Calculated properties

Crystal & Symmetry & System & Functional & Remark & Result \\
\hline
GeAsSe & Pnna & selenium-site antimony (SbSe) & HSE06 hybrid DFT & not checked against measurements & highest stable charge state 1 e; minimum stable charge q_min -1 e \\
indium gallium zinc oxide (InGaZnO₄) & P2/m & interstitial oxygen (Oᵢ), with its cations ordered, net spin 1 μB at charge -1 and 0 μB at charge -2 & DD-r2SCAN & one charge is never the lowest (negative U) & E(−1/−2) - E_VBM 2.87 eV; E_CBM - E(−1/−2) 1.21 eV \\